DFT results

crystal  case  method  remark  ¹⁷O QCC (C_Q) [MHz]
amorphous In-Ga-Zn-O (In:Ga:Zn = 5:1:3)  O atom (bonded to 2 In and 2 Zn at 2.02 to 2.21 Å), melt-quench model no. 3, without defects  HSE06 on r2SCAN geometries  such values missed their lab check; a learned potential made the glass; the sign means little, as η is near 1  2.33